With r2SCAN+rVV10, we obtain for BrClPb (P3m1) a volume of 32.9 A^3/atom.
Calculations on FrNbS4Tl2 (I-42m) with DD-r2SCANH yield a calculated VBM–CBM gap of 3.94 eV.
Calculations on ordered Ba0.5Ca1.5BeN2 (Amm2) with PET-OMAD-S (machine-learned potential) yield a bulk elastic modulus of 77 GPa.
Calculations on CaO2 (Cmcm) (+3% biaxial strain in the (001) plane) with WC yield a calculated direct gap Eg,dir of 2.895 eV.
Calculations on C3MoSi2 (P63mc) with optB88-vdW yield an electronic density of states near the Fermi level (within about 0.4 eV) of 0.326 states/eV per atom.
With LDA, we obtain for ordered KRbSe0.5Te0.5 (R3m) (remark: doubtful) an orientationally averaged effective hole mass (harmonic average) of 2.198 m_e.
Calculations on ordered CsMgP0.5As0.5 (P4mm) with DSH yield a calculated direct gap Eg,dir of 2.278 eV.
Calculations on VSbO5 (C2/c) with GGA-PBEsol yield a formation energy of -1.85 eV per atom.
Calculations on PdPtSe2 (Pmmm) with MS-PBEl yield an electronic density of states near the Fermi level (within about 0.2 eV) of 0.145 states/eV per atom.
Calculations on AgCoP (P4/nmm) with PET-OMat-S (machine-learned potential) (remark: without LO-TO splitting) yield a top zone-centre optical mode of 340 cm^-1.
Calculations on Ba3NbS9SrTa (P3m1) with r²SCAN yield an average electron effective mass of 0.40 m_e.
With HSE, we obtain for P4Ti3 (Pnma) a formation energy of -0.95 eV per atom.